## AgAuTe in Cmcm
DFT-PBE results
lowest optical phonon frequency at Γ (imaginary shown as negative): 19.68 cm-1

## Sc2O3 in R-3c, at 2 GPa
DFT-PBEsol results
lowest optical phonon frequency at Γ (imaginary shown as negative): 209.3 cm-1
mean clamped-ion dielectric constant: 4.828
zero-frequency electronic refractive index (directional average): 2.197
optical birefringence (extraordinary minus ordinary): -0.086
expt.: Sc2O3 (Ia-3) at ambient pressure: electronic permittivity 3.96 (square of refractive index); Sc2O3 (cubic, Ia-3) at ambient pressure: refractive index 1.9943 (at 589 nm)

## TiSnS4, isolated sheet, in-plane strain: +3%, biaxial
DFT-PBE results
lowest optical phonon frequency at Γ (imaginary shown as negative): -135.7 cm-1

## SiGe5 in I-4m2, under an applied pressure of 3 GPa
GFN1-xTB (tight binding) results
lowest optical phonon frequency at Γ (imaginary shown as negative): 54.20 cm-1

## Ca3ZrTi2O9 in P4/mmm
DFT-PBEsol results
lowest optical phonon frequency at Γ (imaginary shown as negative): -258.4 cm-1

## Ga4P2AsSb in R3m
DFT-PBEsol results
lowest optical phonon frequency at Γ (imaginary shown as negative): 39.08 cm-1

## GeBi2Te4 in R-3m
optB88-vdW results
lowest optical phonon frequency at Γ (imaginary shown as negative): 31.90 cm-1

## ordered Ge0.125Si0.875 in Cm, under an applied pressure of 0.5 GPa
Tersoff (force field) results
lowest optical phonon frequency at Γ (imaginary shown as negative): 142.9 cm-1

## Mg2ZrSnO6 in P4/mmm
WC results
lowest optical phonon frequency at Γ (imaginary shown as negative): -257.5 cm-1

## Gd2GaAlO6 in R3
MACE-MPA-0 (machine-learned potential) results
lowest optical phonon frequency at Γ (imaginary shown as negative): 123.9 cm-1

## fluorite zirconia, under an applied pressure of 4 GPa
DFT-PBE results
lowest optical phonon frequency at Γ (imaginary shown as negative): 238.7 cm-1

## RhCo2Ni in P4/mmm
PET-OMat-S (machine-learned potential) results
lowest optical phonon frequency at Γ (imaginary shown as negative): 131.8 cm-1